Computed values

crystal	case	functional	remark	thermodynamic transition level ε(+1/0) relative to the valence band maximum of amorphous ZrO2 [eV]
an O vacancy near the interface of amorphous ZrO2 on amorphous Al2O3	0.1 Å into the amorphous Al2O3 from interface 1	HSE06	one site in one model; one charge is only metastable; the glass itself may hold the carrier; the defect moves or rebonds away from this site; a nearby site is lower; a lower state of another sort isn't counted; this method missed its lab check	5.44